Calculated properties

At the DFT-r2SCAN level, an In atom (neighbours O at 2.15, 2.25, 2.26, 2.39 and 2.45 Å; nearest metal Ga at 3.10 Å; 1.84 Å from the defect) with the most spin in its sphere at an O vacancy (charge +1; the missing O was bonded to 3 In; nearest metals In at 1.8 Å, In at 2.3 Å, In at 2.4 Å, Ga at 2.9 Å and Ga at 3.5 Å) in amorphous InGaZnO₄ cooled from the melt at 3 K/ps (remark: a learned potential made the glass; it may ionize in a larger cell; this form is never the stable one in HSE06) shows a N_s↑ − N_s↓ in the atom's PAW sphere of 0.137 electrons, a p spin population ρ_p inside the atom's PAW sphere of 0.051 electrons and a local d spin magnetization in the PAW sphere of 0.003 electrons.

At the HSE06 on r2SCAN geometries level, a Ga atom (neighbours O at 1.86, 1.87, 1.88 and 1.89 Å; nearest metal Ga at 3.00 Å; 2.06 Å from the defect) at an O vacancy (charge +1; the missing O was bonded to 3 Ga; nearest metals Ga at 1.7 Å, Ga at 1.9 Å, Ga at 2.1 Å, Ga at 2.8 Å and Zn at 3.1 Å) in amorphous Ga-Zn oxide (Ga:Zn = 5:1) (remark: a learned potential made the glass; this form is never the stable one in HSE06) shows a N_s↑ − N_s↓ in the atom's PAW sphere of 0.003 electrons, a p spin population ρ_p inside the atom's PAW sphere of 0.002 electrons and a local d spin magnetization in the PAW sphere of 0.003 electrons.